{"compound": "Hf2Nb2O9", "space_group": "Ima2", "method": "HSE06 with spin-orbit coupling", "excess of the least direct gap over the band gap by HSE06 with spin-orbit coupling [eV]": 0.02, "narrowing of HSE06's band gap by spin-orbit coupling [eV]": 0.02}
{"compound": "Li5CuSe3", "space_group": "Imm2", "method": "HSE06 with spin-orbit coupling", "excess of the least direct gap over the band gap by HSE06 with spin-orbit coupling [eV]": 0.02, "narrowing of HSE06's band gap by spin-orbit coupling [eV]": 0.06}
{"compound": "RbKAu2Te2", "space_group": "Amm2", "method": "HSE06 with spin-orbit coupling", "excess of the least direct gap over the band gap by HSE06 with spin-orbit coupling [eV]": 0.35, "narrowing of HSE06's band gap by spin-orbit coupling [eV]": 0.13}
{"compound": "CsTaB2O6", "space_group": "Pmn2_1", "method": "HSE06 with spin-orbit coupling", "excess of the least direct gap over the band gap by HSE06 with spin-orbit coupling [eV]": 0.28, "narrowing of HSE06's band gap by spin-orbit coupling [eV]": 0.04}